Calculated properties

## isolated neutral Tc–La atom pair, spin treatment: unrestricted, state: lowest found
scalar-relativistic MP2 results
remark: unlike r2SCAN's
2M_S at R = 0.7 Å: 2
2M_S at R = 0.9 Å: 2

## amorphous Si$_3$N$_4$ with 4.3×10¹⁴ cm⁻² NH$_2$ and 4.3×10¹⁴ cm⁻² NH, reaction [C4H11O3Si]* + Ru(tmm)(CO)3 → [C4H11O3Si]Ru(tmm)(CO)2* + CO (Ru(tmm)(CO)3 = tricarbonyl(trimethylenemethane)ruthenium) at a full inhibitor layer of butyltrihydroxysilane (bound by Si(nBu)(OH)3 + NH2* → SiC4H11O3* + NH3; 3.4 per nm²), 10 Pa gas pressure, 1.16 nm² cell
transition-state theory on r2SCAN+rVV10 results
remark: not checked against measurements; its edge-sharing tetrahedra may be unusually reactive; one patch of a glass that a learned potential made; the slab has a lower form; with estimated vibrations
Arrhenius activation energy at 250 °C, relative to the adsorbed state: 2.07 eV
log10 of the prefactor of the reaction from the adsorbed state in s⁻¹ at 250 °C: 13.5
log10 of the surface reaction rate constant relative to the adsorbed state, k in s⁻¹, T = 250 °C: -6.5
lg(k$_{rev}$/s⁻¹), T = 250 °C: 9.7
Arrhenius activation energy for product desorption into the gas phase at 250 °C: 0.08 eV
log10 A (s⁻¹) for desorption of the gaseous product at 250 °C: 13.6

## zinc blende AlAs (space group F$\bar{4}$3m), point defect Ir$_{\mathrm{Al}}$
r²SCAN results
remark: this charge state isn't settled
nearest-neighbour Ir–As distance, charge state 0: 2.40 Å
off-centre displacement of the Ir atom at charge 0: 0.20 Å
nearest-neighbour Ir–As distance, charge state -1: 2.45 Å
off-centre displacement of the Ir atom at charge -1: 0.02 Å

## perovskite CaTiO3, (001) film clamped to the lattice of SrMoO3, space group Pmn21, pseudocubic axes a ≤ b, single domain at 0 K and fixed strain
LDA results
remark: the same calculation in r2SCAN+rVV10 missed its lab check; the cell is polar, so this may be a frozen ferroelectric's response; r2SCAN+rVV10 overestimates undoped CaTiO3's permittivity
isotropic average of the static dielectric tensor: 39.5
out-of-plane static dielectric constant: 43.1
a-axis static dielectric constant: 37.7
static κ along the b axis: 37.7
c-axis static κ: 43.1

## gas-phase dissociative ionization e⁻ + Se(OH)(OMe) → Se(OH)⁺ + OCH3 + 2 e⁻
B2GP-PLYP-D3(BJ)//ωB97X-D3(BJ) results
remark: not checked against measurements
thermochemical threshold E$_{th}$(0 K): 11.49 eV

## short-circuited WSi$_2$/o-HfO$_2$/WSi$_2$ heterostructure (polar Pca2_1 phase, Si-terminated electrodes, all layers (001)-oriented), 8 cation planes thick, tetragonal WSi2 strained to fit the film, abrupt single-domain model, polarization counted from cubic fluorite
RPBE on r2SCAN+rVV10 geometries results
remark: the same calculation in r2SCAN+rVV10 missed its lab check; includes any change in the interface's bonding
n-type SBH difference between polarization states (away from minus toward the electrode): -0.64 eV

## non-crystalline Zr$_2$Al$_2$O$_7$, reaction Zr-O + H2O → Zr-OH + H-O of one molecule with one Zr-O bond, one bond selected for low product energy, r = 1.97 Å, CN(attacked Zr) = 6 O, CN(leaving O) = 3 Zr, angles to the bond at the leaving atom 104° and 146°
PBE0-D3(BJ) on r2SCAN+rVV10 geometries results
remark: the same calculation in r2SCAN+rVV10 missed its lab check on reaction energies; a learned potential made the glass; other bonds change too; the search is unsure in glasses with a metal; the molecule splits at another bond first; the attacked bond doesn't fully break
E(product) − E(empty glass) − E(free molecule): -0.86 eV

## a-SiO$_2$ (4.1 OH/nm²), (cyclopentadienyl)tris(dimethylamido)hafnium adsorbed on a full inhibitor layer of butyl(dimethylamino)dimethylsilane (bound by SiMe2(nBu)(NMe2) + H* → SiC6H15* + C2H7N; 2.1 per nm²), 1.45 nm² surface unit cell
transition-state theory on rev-vdW-DF2//r2SCAN+rVV10 results
remark: not checked against measurements; one patch of a glass that a learned potential made; the slab has a lower form; with estimated vibrations
150 °C rate constant for desorption as the intact molecule, as log10(k/s⁻¹): 12.0

## the reaction HCN* → CN* + H* on Sc/Si-terminated ScSi(010) (axes c < a < b)
optB88-vdW//rev-vdW-DF2 results
remark: not checked against measurements; the program warned about an electronic state
reaction energy E$_{rxn}$, non-interacting separate adsorbates: -0.64 eV

## wurtzite ZnO (space group P6$_3$mc), Mg$_{\mathrm{Zn}}$–V$_{\mathrm{Zn}}$ complex, charge -1, spin 1/2, about Cs symmetry, nucleus: Zn with 4 O at 1.96 to 1.99 Å, 4.81 Å from the atom with the most spin, mean of 2 alike
PBEsol on HSE06 geometries results
remark: the sign means little, as η is near 1
⁶⁷Zn quadrupolar coupling constant C$_Q$: -2.51 MHz

## ZnGaInO$_4$ (space group P2/m), point defect Li$_{\mathrm{Zn}}$, Ga and Zn ordered in rows, charge +1, spin 1, about C1 symmetry, nucleus: O with 1 Li at 1.95 Å and 3 In at 2.14 to 2.16 Å, 2.83 Å from the atom with the most spin
HSE06 results
p-orbital spin population in the atom's PAW sphere: 0.067 electrons

## pristine Rh(111), O atom (bonded to C, and to Rh of the surface) of intact adsorbed HCOOH, coverage = 1.01/nm2
PBEsol ΔSCF on r2SCAN+rVV10 geometries results
remark: at best metastable, as a reacted form is lower
binding energy of the O 1s photoemission line (zero at the Fermi level, calibrated using one measured line): 532.23 eV

## gaseous Ir(acac)⁻, quartet, anion of: (acetylacetonato)iridium
ωB97X-D3(BJ) results
remark: a ground state's spin is unsure
shortest Ir–O bond length (central atom to ligand): 2.198 Å
longest Ir–O distance from the central atom to a ligand: 2.204 Å
O–Ir–O valence angle: 87 °

## bare Mo(110) surface, reaction SiH3(NiPr2) → SiH3* + NiPr2* (dissociative adsorption), surface cell area 1.12 nm²
RPBE//r2SCAN+rVV10 results
remark: not checked against measurements
adsorption energy before reaction (negative if bound): -0.89 eV
energy of reaction, from isolated reactants to product: -0.89 eV
product energy referenced to the separated reactants, at the energetically preferred site found: -1.40 eV

## diamond cubic Si, V$_{\mathrm{Si}}$–F$_{\mathrm{i}}$ complex, charge +1, atom: Si with 1 F at 1.66 Å and 3 Si at 2.33 to 2.36 Å, 1.7 Å from the defect
PBEsol ΔSCF on r2SCAN geometries results
remark: such values missed their lab check; one k-point can split like atoms by about 0.3 eV; the frozen core may make Si's shifts 10 to 20% too large
Si 2p core-level binding energy shift from the defect-free crystal: 1.11 eV

## hydrolytic Si–F bond cleavage by aqueous acid (H$_3$O⁺) in the SiH$_2$(SiH$_3$)–F cluster model of halogen-etched Si, associative pathway, 3 additional explicit waters, etchant concentration 1 mol/L
ωB97M-V/C-PCM//B3LYP-D4 results
remark: this method missed its lab check; probably too high, as the hydronium must stay beside the bond
Gibbs free energy of the reactant complex relative to the separated reactants at 25 °C: 41.9 kJ mol⁻¹
ΔG of the adduct intermediate with respect to the separate reactants at 25 °C: 58.5 kJ mol⁻¹
Gibbs free energy ΔG at 25 °C of the second transition state, in which the Si–F bond breaks and H is transferred, referenced to infinitely separated reactants: 77.5 kJ mol⁻¹
G(product complex) − G(separated reactants) at 25 °C: 76.4 kJ mol⁻¹

## α-In2Se3-type monolayer of Ga2S3 in its polar form, the polar form is taken with its fourfold metal below and sixfold above, doped by two symmetric gates, carriers at 300 K, atoms held fixed
r2SCAN+rVV10 results
remark: not checked against measurements; rough if the carriers fill a light pocket
electron chemical potential referenced to the valence band maximum (VBM) at a hole density p$_{2D}$ = 10×10¹³ cm⁻²: -51 meV
electron chemical potential referenced to the valence band maximum (VBM) at a hole density p$_{2D}$ = 3×10¹³ cm⁻²: 4 meV
electron chemical potential referenced to the valence band maximum (VBM) at a hole density p$_{2D}$ = 1×10¹³ cm⁻²: 40 meV
Fermi energy measured from the conduction band edge at a sheet electron density of 1×10¹³ cm⁻²: -14 meV
Fermi energy measured from the conduction band edge at a sheet electron density of 3×10¹³ cm⁻²: 31 meV

## HfZrO4 (space group Pc), vacancy of O next to interstitial H, polar orthorhombic phase, Hf and Zr in alternate (001) planes, charge +1, at a 3-fold site of O, C1 symmetry, local vibrational mode: the 3rd highest of 3
r²SCAN results
remark: the H fills the vacancy; the structure may be metastable in r2SCAN; may lie within the host's longitudinal optical band
fraction of the mode's kinetic energy localized on the defect's H atom: 0.84

## amorphous In-Ga-Zn-O (In:Ga:Zn = 3:1:2), In atom (bonded to 5 O; to 6 O without the defect; 2.46 Å from the defect) at an O vacancy (charge +2; the missing O was bonded to 3 In and 1 Ga; nearest metals Ga at 2.2 Å, In at 2.3 Å, In at 2.4 Å, In at 2.5 Å and Zn at 3.2 Å)
LAK on r2SCAN geometries results
remark: such values missed their lab check, which had only other elements; a learned potential made the glass
nuclear quadrupole interaction constant C_Q(¹¹⁵In): -165 MHz

## wurtzite GaN, As$_{\mathrm{N}}$–H$_{\mathrm{i}}$ complex, defect charge -1, Cs point symmetry
r²SCAN results
shortest H–Ga bond length at the defect: 1.615 Å
net spin magnetic moment: 0 Bohr magnetons

## polar orthorhombic (space group No. 29) ZrO$_2$ co-substituted with La (6.25% of cation sites) and Ti (3.12% of cation sites) plus compensating O-site vacancies (1.56% of O sites), at zero stress, one Zr$_{29}$La$_2$TiO$_{63}$ SQS realization, spatially uniform switching, roles of polar and spacer layers exchanged
HSE06 on r2SCAN+rVV10 geometries results
calculated E$_g$ (at the transition state): 4.83 eV

## Co (space group P6$_3$/mmc), brittle cleavage along a (0001) sheet of Sb solutes occupying Co lattice sites, Γ_Sb = 4.78 nm⁻² (1 per 4 primitive 2D cells), cell charge q = 0, cleaved between atomic planes spaced by 1.98 Å
RPBE on rescaled PBEsol geometries results
remark: not checked against measurements
change in rigid work of separation per Sb atom relative to the pure crystal: -1.49 eV
maximum traction under rigid separation (estimated at the PBEsol peak-traction opening): 22.2 GPa
relative change in maximum cleavage stress compared with the pristine crystal, estimated at the PBEsol peak-stress separation: -23.2 %

## C diffusion along the coincidence interface of Rh(111) with O-terminated α-quartz SiO2(0001), 13:4 coincidence cell, rotation angle 13.9°, SiO$_2$ strained by -1.5% and -1.5%
RPBE results
remark: the same calculation in r2SCAN missed its lab check; an idealized interface
Q ∥ [$\bar{1}$01] (incl. any defect formation): 1.39 eV
Q ∥ [1$\bar{2}$1] (incl. any defect formation): 1.39 eV
activation energy difference relative to bulk diffusion, along the easiest direction: -0.15 eV
Q$_{gb}$,min − Q$_{bulk}$ + E$_{seg}$: -1.02 eV

## wurtzite Al0.75Sc0.25N with Y on 8.33% of the cation sites, (0001) film at -1% biaxial strain, one quasi-random Al32Sc12Y4N48 cell
r2SCAN+rVV10 results
volume/cation: 23.29 Å3
ratio of lattice constants c/a: 1.565
average internal parameter u: 0.3902
mean biaxial stress (tension positive): -3.1 GPa

## bare Ru(0001) versus methylated amorphous SiO$_2$ (a model of SiOCH), with 2.8 Si-CH$_3$ and 1.4 OH per nm², initial uptake of tricarbonyl(trimethylenemethane)ruthenium after the inhibitor pentanenitrile (100 Pa; a full layer wherever it stays), p$_{precursor}$ = 10 Pa
transition-state theory on r2SCAN+rVV10 (no better than guessing on published processes) results
remark: this method missed its lab check on sticking probabilities; first steps on ideal surfaces, not a film's selectivity; one patch of a glass that a learned potential made; the slab may have a lower form; this approach missed its lab check on selectivity; uptake on Ru(0001) is rough; uptake on SiOCH may be too low
log10 of the ratio of the uptake rate on Ru(0001) to that on SiOCH at 150 °C: 4.5

## Nb$_3$Cl$_7$ (space group Cmce)
rev-vdW-DF2 results
remark: not checked against measurements
heat of formation at 298 K from solid niobium and Cl$_2$ gas at 1 bar, with harmonic phonons: -1.434 eV per atom

## Si$_3$Ge (P-4m2) with 12.5% of the Ge atoms replaced by P (1.5×10²¹ cm⁻³), periodically doped ordered alloy, neutral impurities, r2SCAN cell parameters from before doping, excluding SOC
r²SCAN results
remark: not checked against measurements
electron–dopant scattering potential (rms matrix element × cell volume) for states 1.14 Å⁻¹ apart and 0.20 eV from the band edge: 25 eV Å³

## hydroxyl-terminated monoclinic HfO$_2$($\bar{1}$11) with 2.3 terminal and 2.3 bridged OH per nm², band of the rock of CH3 bonded to Si (the highest in wavenumber of 3 such; 3 modes per cell) at the reacting site after the step O-H* + SiMe3Cl → O-SiMe3* + HCl, 1.3 nm² supercell
r2SCAN+rVV10 results
remark: such values missed their lab check in r2SCAN+rVV10; the product may have lower forms
harmonic wavenumber of the lowest mode in the band: 842 cm-1
harmonic vibrational frequency of the band's highest mode: 861 cm-1
harmonic frequency (E ⊥ surface): 848 cm-1
harmonic frequency for in-plane polarization: 854 cm-1

## ligand exchange reaction [In(H$_2$O)$_6$]³⁺ + C$_3$H$_6$NO$_2$⁻ → [In(C$_3$H$_7$NO$_2$)(OH)(H$_2$O)$_4$]²⁺ + H$_2$O in water, ligand, in any protonation state: β-alaninate
r2SCAN-D4/SMD//B3LYP-D4 with no outer waters results
remark: the same calculation in ωB97M-V/SMD missed its lab check; the method's mean absolute error on like measurements is 8.8 log units
common logarithm of the equilibrium binding constant at 25 °C: 21.3

## 5-layer stack of WS2 in AbA BcB CbC AcA CaC stacking, registry given bottom first, anions in caps
optB86b-vdW results
remark: not checked against measurements
a (constrained to the monolayer lattice constant a$_{ML}$): 3.168 Å
interlayer binding energy per van der Waals gap: 25.26 meV Å⁻²
potential step ΔV (upper minus lower vacuum): 0.1 mV
out-of-plane 2D polarisation (positive upwards): 0.001 pC/m

## gas-phase ion-pair formation e⁻ + PMe2(OSiMe3) → PMe2⁺ + OSiMe3⁻ + e⁻
PBE0-D3(BJ)//ωB97X-D3(BJ) results
remark: not checked against measurements
thermochemical threshold E$_{th}$(0 K): 9.34 eV

## 2×1-reconstructed Si(001) with all other surface sites terminated by Cl, reaction CH3* + H* → CH4(g) (recombinative desorption) at the two atoms of one dimer (Si-CH3 and Ge-H), 2.36 nm² surface cell
r2SCAN+rVV10 results
remark: its k-points omit Γ, so the gap may be too wide; the surface rearranged as it relaxed
slab HOMO energy vs. vacuum before reaction: -6.21 eV
lowest unoccupied energy level of the starting slab with respect to vacuum: -4.36 eV